Simulation summary

r²SCAN run on TiSi₂ (titanium disilicide) in Fddd, (100) surface plane, C54 structure, b < a < c setting, 16.5 Å thick slab, relaxed (1×1) surface cell, cleaved at an interlayer spacing of 0.62 Å, both surfaces Si-terminated, Si atom 1.80 Å below the topmost atom (remark: r2SCAN probably overstates the clean faces' magnetism) finished: outward relaxation relative to the bulk-terminated position = 0.10 Å, displacement parallel to the surface from the ideal bulk site = 0.05 Å, partial charge from Bader analysis = -0.64 e, closest Si–Si separation = 2.42 Å, atomic magnetic moment = 0.00 Bohr magnetons
HISS run on zinc-blende Si₀.₅Ge₀.₅, Pd_Si center, chemically ordered alloy, total spin moment of 1 μ_B in the +1 charge state and 0 μ_B in the 0 charge state (remark: the same atoms are lower as another defect; the spin is unsure; a lower electronic state was found; the carrier changes its orbital on the way; from an extrapolated curve; such barriers missed their lab check, and real ones can be far lower) finished: hole capture barrier E_b (classical, CCD, initial charge state q = 0) = 0.08 eV
r²SCAN run on BaMg₂Pb₂ in P4/nmm, structure optimized with r2SCAN finished: areal ballistic conductance for transport normal to the (001) plane = 0.0384 ×10¹⁵ S/m², areal ballistic conductance for transport normal to the (100) plane = 0.328 ×10¹⁵ S/m², areal ballistic conductance for transport normal to the (110) plane = 0.285 ×10¹⁵ S/m², areal ballistic conductance for transport normal to the (101) plane = 0.305 ×10¹⁵ S/m², areal ballistic conductance for transport normal to the (111) plane = 0.275 ×10¹⁵ S/m²
LAK on r²SCAN geometries run on amorphous InZnO_x (In/Zn = 1/5), Zn atom (with a share of the trapped electrons; neighbours O at 2.01, 2.02 and 2.11 Å; nearest metal Zn at 2.54 Å; 2.5 Å from the defect) at an O vacancy holding one H (charge -1; as H on metal; the missing O was bonded to 1 In and 3 Zn; nearest metals Zn at 1.8 Å, Zn at 2.2 Å, In at 2.3 Å, Zn at 2.5 Å and Zn at 3.1 Å) (remark: such values missed their lab check; a learned potential made the glass; it may ionize in a larger cell; metals trap two of the electrons, and in HSE06 such forms are almost never as stable as charge +1) finished: ⁶⁷Zn NQCC (C_Q) = 15.0 MHz, EFG asymmetry parameter η = 0.65
PBE0-D3(BJ)//ωB97X-D3(BJ) run on the gas-phase dissociative electron attachment e⁻ + RuHCl2 → RuCl2⁻ + H (remark: not checked against measurements) finished: thermochemical onset at 0 K = -0.24 eV
optB88-vdW//rev-vdW-DF2 run on RhCl(PF₃)* → RhCl* + PF₃* on Rh(111) precovered with 4.0 I atoms/nm², slab area 1.01 × 10⁻¹⁴ cm² per cell (remark: this method puts whole depositions too far uphill) finished: reaction energy for separately adsorbed reactants and products = -0.14 eV
r²SCAN + spin-orbit coupling + Boltzmann transport run on hafnium lead carbide MAX phase (remark: the same calculation in r2SCAN missed its lab check) finished: a-axis electron mean free path at 295 K, ρλ/ρ_ph = 7.38 nm, λ_c at 295 K, electron mean free path from (ρλ)_c/ρ_ph,c = 5.86 nm, a-axis electron mean free path at 295 K (current-weighted average) = 7.85 nm, electron mean free path along [001], weighted by contribution to the current, at 295 K = 6.48 nm
PBEsol on HSE06 geometries run on sinoite (disilicon dinitride oxide), B_Si center, charge 0, spin 1/2, about C1 symmetry, nucleus: O with 2 Si at 1.62 to 1.64 Å, 2.77 Å from the atom with the most spin finished: ¹⁷O isotropic hyperfine coupling constant = -2.30 MHz, A_dip(¹⁷O) (A∥ = A_iso + 2A_dip) = -3.93 MHz, ¹⁷O quadrupole coupling constant = -5.17 MHz, ∫(ρ↑ − ρ↓) dV over the atom's Voronoi cell = 0.023 electrons